half-Heusler HoNiBi | r²SCAN | average phonon wavenumber 123 cm^-1 | equivalent Debye temperature for the first phonon frequency moment 236 K | largest phonon DOS gap 0 cm^-1 | zero-point energy 22.9 meV per atom | specific isochoric heat capacity c_v at T = 298 K 0.168 J g⁻¹ K⁻¹
zirconium titanium nickel antimonide (Zr2TiNi4Sb4) in I-42m, holes | HSE06 with spin–orbit coupling | Seebeck coefficient at 600 K and a carrier concentration of 1e+18 cm⁻³ 578 uV/K | Seebeck coefficient at 600 K and a carrier concentration of 1e+19 cm⁻³ 416 uV/K | Seebeck coefficient at 600 K and a carrier concentration of 1e+20 cm⁻³ 223 uV/K | Seebeck coefficient at 600 K and a carrier concentration of 1e+21 cm⁻³ 100 uV/K
BaSrHfSnO6 in F-43m, electrons in the conduction band | HSE06 with spin–orbit coupling | Seebeck coefficient at 300 K and a carrier concentration of 1e+18 cm⁻³ -359 uV/K | Seebeck coefficient at 300 K and a carrier concentration of 1e+19 cm⁻³ -174 uV/K | Seebeck coefficient at 300 K and a carrier concentration of 1e+20 cm⁻³ -49 uV/K
Ba3Y(BO3)3 in R-3 | r²SCAN | band center of the strongest IR absorption 1181 cm^-1 | IR intensity of the most intense mode 3746 km/mol | total integrated IR intensity 12560 km/mol | highest LO frequency of the IR-active modes 1315 cm^-1
C4H7ClN2Na2O4S in Imma | r²SCAN and r²SCAN+rVV10 | static k value 5
CaGeSe2 in Pm, electrons in the conduction band | HSE06 with spin–orbit coupling | highest power factor normalised by the relaxation time at 300 K with a Seebeck coefficient of magnitude no less than 100 microvolts per K 3.8 ×10¹⁰ W/(m K² s) | highest power factor normalised by the relaxation time at 600 K with a Seebeck coefficient of magnitude no less than 100 microvolts per K 11 ×10¹⁰ W/(m K² s) | highest power factor normalised by the relaxation time at 900 K with a Seebeck coefficient of magnitude no less than 100 microvolts per K 35 ×10¹⁰ W/(m K² s)
SrCuSbSe3 in P21/m | r²SCAN and r²SCAN+rVV10 | electronic contribution to the dielectric constant 9.84 | ε_ion 38.6 | optical index n 3.14 | birefringence δ 0.561 | sub-bandgap reflectance 0.267 | high-frequency polarizability α_∞ 27.0 Å³ per formula unit
Ta3AlC2 MAX phase | r²SCAN with spin–orbit coupling (remark: The undoped crystal's own electrons and holes change the coefficient by 10 μV/K or more up to 10²⁰ per cm³ at 300 K, up to 10²¹ at 600 K and up to 10²¹ at 900 K, and the second set's often at heavier doping and lower temperature too. Those values, of which some even have their sign reversed, hang on the overlap, and on giving electrons and holes the same relaxation time. r2SCAN can close a real gap. HSE06 gives these bands no gap) | intrinsic carrier concentration at 300 K 1.3e+20 cm⁻³ | intrinsic carrier concentration at 600 K 2.1e+20 cm⁻³ | intrinsic carrier concentration at 900 K 3.7e+20 cm⁻³
Cu2Al6O5(BO3)4 in Cm | r²SCAN | mean Cu on-site force constant 222 N/m | mean Al on-site force constant 353 N/m | mean B on-site force constant 648 N/m | mean O on-site force constant 364 N/m
yttrium copper selenide (YCuSe2) in C2/m, T/K = 300 | r²SCAN | upper cut-off frequency enclosing 50% of the integrated spectral thermal conductivity κ(ω) 34 cm^-1 | upper cut-off frequency enclosing 90% of the integrated spectral thermal conductivity κ(ω) 78 cm^-1
Cu3Au-type MnZn3 | r²SCAN | F_vib(50 K) 28 meV per atom | F_vib(100 K) 25 meV per atom | F_vib(200 K) 6 meV per atom | F_vib(298 K) -24 meV per atom | F_vib(600 K) -160 meV per atom | F_vib(1000 K) -400 meV per atom
barium titanium nitride (BaTiN2) in P4/nmm, electrons in the conduction band | r²SCAN with spin–orbit coupling (remark: The undoped crystal's own electrons and holes change the coefficient by 10 μV/K or more up to 10¹⁸ per cm³ at 900 K, and the second set's often at heavier doping and lower temperature too. Those values hang on the gap, and on giving electrons and holes the same relaxation time. r2SCAN usually makes a gap too narrow. HSE06 gives these bands a gap of 1.74 eV) | maximum PF/τ at 300 K 6.9 ×10¹⁰ W/(m K² s) | maximum PF/τ at 600 K 13 ×10¹⁰ W/(m K² s) | maximum PF/τ at 900 K 18 ×10¹⁰ W/(m K² s)
RbLiSO4 in P2_1/c | r²SCAN | u_rms(S) along a at 298 K 0.110 Å | √⟨u_b²⟩ of S at 298 K 0.111 Å | rms vibrational amplitude of sulfur in the c direction at 298 K 0.110 Å | u_rms(O) along a at 298 K 0.145 Å | √⟨u_b²⟩ of O at 298 K 0.162 Å | rms vibrational amplitude of oxygen in the c direction at 298 K 0.160 Å
Bi6ZnO8(SO4)2 in C2 | r²SCAN (remark: signs depend on the cell's orientation) | electro-optic coefficient r41 0.10 pm/V | electro-optic coefficient r12 0.05 pm/V
Ba3Si2As4 in C2/c | r²SCAN with spin–orbit coupling (remark: The undoped crystal's own electrons and holes change the coefficient by 10 μV/K or more up to 10¹⁹ per cm³ at 900 K, and the second set's often at heavier doping and lower temperature too. Those values hang on the gap, and on giving electrons and holes the same relaxation time. r2SCAN usually makes a gap too narrow. HSE06 gives these bands a gap of 1.32 eV) | intrinsic carrier concentration at 600 K 7.4e+15 cm⁻³ | intrinsic carrier concentration at 900 K 4.1e+17 cm⁻³
bismuth manganese oxide (BiMnO3) in C2/c, T/K = 600 | r²SCAN+U | median free path ℓ of the phonons that carry heat 8.1 nm | median v_g of heat-carrying phonons 2.1 km/s | median relaxation time τ of the heat carriers 3.7 ps